DFT results

V6TeSe [Pm-3]
functional: PET-OMat-S (machine-learned potential)
K_0: 153 GPa

Ti2InN [P63/mmc], Fe incorporated on the Ti sublattice, substituted fraction x = 1/16
functional: r2SCAN+rVV10
substitution energy: 2.6 eV

CeFeSi [P4/nmm], neutral Ce on the Fe site, 24-atom supercell
functional: GGA-PBEsol
remark: doubtful: the cells may be in different spin or electronic states, so their differences needn't come from the stated change
net μ_spin per cell: 0.004 Bohr magnetons
largest on-site spin moment: 0.001 Bohr magnetons

Ba2SeH2 [P-3m1]
functional: LDA
remark: doubtful: it includes the strain energy of another functional's geometry
E_form: -1.2 eV per atom

NiCu3 [I4/mmm], (100) surface, 3.6 Å film
functional: r²SCAN
work function φ: 4.9 eV

Cd5Zn2Se3Te4 [R3m], Sb incorporated on the Se sublattice (site 2 of 3), substituted fraction x = 1/9
functional: HSE
remark: doubtful
net μ_spin per cell: 0.000 Bohr magnetons
largest on-site spin moment: 0.044 Bohr magnetons

Si4Sn3Ge [P-43m]
functional: r²SCAN
lattice parameter along the a axis: 5.899 Å

Sr4Mg4GaSn3 [Pm]
functional: PET-OMat-S (machine-learned potential)
E_form: -0.5 eV per atom